Calculated properties

r2SCAN+rVV10 run on LaGaBi2 (space group P6/mmm) finished: ⟨q_Bader⟩(La) = 1.48 e, ⟨q_Bader⟩(Ga) = -0.09 e, ⟨q_Bader⟩(Bi) = -0.70 e
DFT-r2SCAN run on Ca3ZnGa2 (space group P4/mmm, No. 123) finished: ⟨q_Bader⟩(Ca) = 1.30 e, ⟨q_Bader⟩(Zn) = -1.22 e, ⟨q_Bader⟩(Ga) = -1.34 e
DFT-r2SCAN run on Sr4Al6O12(SO4) (space group I-43m) finished: ⟨q_Bader⟩(Sr) = 1.68 e, ⟨q_Bader⟩(Al) = 2.57 e, ⟨q_Bader⟩(S) = 4.10 e, ⟨q_Bader⟩(O) = -1.64 e
DFT-r2SCAN run on Ca3Pt7B2 (space group R-3m) finished: ⟨q_Bader⟩(Ca) = 1.43 e, ⟨q_Bader⟩(Pt) = -0.71 e, ⟨q_Bader⟩(B) = 0.35 e
DFT-r2SCAN run on strontium tellurite (space group C2, No. 5) finished: ⟨q_Bader⟩(Sr) = 1.67 e, ⟨q_Bader⟩(Te) = 2.24 e, ⟨q_Bader⟩(O) = -1.30 e
DFT-r2SCAN run on Fe5Co2 (space group C2/m, No. 12) finished: ⟨q_Bader⟩(Fe) = 0.08 e, ⟨q_Bader⟩(Co) = -0.19 e
DFT-r2SCAN run on NdAsO4 (space group I41/a) finished: ⟨q_Bader⟩(Nd) = 2.33 e, ⟨q_Bader⟩(As) = 2.86 e, ⟨q_Bader⟩(O) = -1.30 e
DFT-r2SCAN run on ScZrPd2 (space group P4/mmm, No. 123) finished: ⟨q_Bader⟩(Sc) = 1.59 e, ⟨q_Bader⟩(Zr) = 1.46 e, ⟨q_Bader⟩(Pd) = -1.52 e
DFT-r2SCAN run on NbMnPd6 (space group P4/mmm) finished: ⟨q_Bader⟩(Nb) = 1.55 e, ⟨q_Bader⟩(Mn) = 0.93 e, ⟨q_Bader⟩(Pd) = -0.41 e
r2SCAN+rVV10 run on niobium dioxide chloride (space group Pnma, No. 62) finished: ⟨q_Bader⟩(Nb) = 2.81 e, ⟨q_Bader⟩(O) = -1.12 e, ⟨q_Bader⟩(Cl) = -0.58 e
r2SCAN+U run on CsCoAcF6 (space group Imma, No. 74) finished: ⟨q_Bader⟩(Cs) = 0.93 e, ⟨q_Bader⟩(Co) = 1.53 e, ⟨q_Bader⟩(Ac) = 2.48 e, ⟨q_Bader⟩(F) = -0.82 e
r2SCAN+U run on Cs7Cu6F19 (space group P21/c, No. 14) finished: ⟨q_Bader⟩(Cs) = 0.93 e, ⟨q_Bader⟩(Cu) = 1.40 e, ⟨q_Bader⟩(F) = -0.78 e
r2SCAN+rVV10 run on C13H5Cl4N2S (space group P-1, No. 2) finished: ⟨q_Bader⟩(C) = 0.16 e, ⟨q_Bader⟩(H) = 0.07 e, ⟨q_Bader⟩(N) = -1.30 e, ⟨q_Bader⟩(S) = 0.95 e, ⟨q_Bader⟩(Cl) = -0.18 e
DFT-r2SCAN run on BaAl2GeS6 (space group P1, No. 1) finished: ⟨q_Bader⟩(Ba) = 1.60 e, ⟨q_Bader⟩(Al) = 2.34 e, ⟨q_Bader⟩(Ge) = 1.42 e, ⟨q_Bader⟩(S) = -1.28 e
DFT-r2SCAN run on Ta6NbPd (space group Cmmm, No. 65) finished: ⟨q_Bader⟩(Ta) = 0.20 e, ⟨q_Bader⟩(Nb) = 0.11 e, ⟨q_Bader⟩(Pd) = -1.33 e
DFT-r2SCAN run on Mn2Pt9Ag (space group P4/mmm, No. 123) finished: ⟨q_Bader⟩(Mn) = 1.14 e, ⟨q_Bader⟩(Pt) = -0.29 e, ⟨q_Bader⟩(Ag) = 0.33 e
DFT-r2SCAN run on Rh4Sn3Ge (space group Pm, No. 6) finished: ⟨q_Bader⟩(Rh) = -0.62 e, ⟨q_Bader⟩(Sn) = 0.70 e, ⟨q_Bader⟩(Ge) = 0.39 e
DFT-r2SCAN run on LaNi3 (space group R-3m, No. 166) finished: ⟨q_Bader⟩(La) = 1.23 e, ⟨q_Bader⟩(Ni) = -0.41 e
DFT-r2SCAN run on Y4Si3S12 (space group P21/c, No. 14) finished: ⟨q_Bader⟩(Y) = 2.07 e, ⟨q_Bader⟩(Si) = 2.73 e, ⟨q_Bader⟩(S) = -1.37 e
r2SCAN+U run on HfWO4 (space group Cmmm, No. 65) finished: ⟨q_Bader⟩(Hf) = 2.75 e, ⟨q_Bader⟩(W) = 2.54 e, ⟨q_Bader⟩(O) = -1.32 e
DFT-r2SCAN run on Ca6SnO8 (space group Fm-3m, No. 225) finished: ⟨q_Bader⟩(Ca) = 1.55 e, ⟨q_Bader⟩(Sn) = 2.43 e, ⟨q_Bader⟩(O) = -1.47 e
DFT-r2SCAN run on HfFe4B4 (space group P42/nmc, No. 137) finished: ⟨q_Bader⟩(Hf) = 1.94 e, ⟨q_Bader⟩(Fe) = 0.07 e, ⟨q_Bader⟩(B) = -0.56 e
r2SCAN+rVV10 run on TlSrO2Br (space group P21/m, No. 11) finished: ⟨q_Bader⟩(Tl) = 1.46 e, ⟨q_Bader⟩(Sr) = 1.62 e, ⟨q_Bader⟩(Br) = -0.73 e, ⟨q_Bader⟩(O) = -1.18 e
DFT-r2SCAN run on LaIrGeO (space group P4/nmm) finished: ⟨q_Bader⟩(La) = 2.01 e, ⟨q_Bader⟩(Ir) = -0.75 e, ⟨q_Bader⟩(Ge) = 0.09 e, ⟨q_Bader⟩(O) = -1.35 e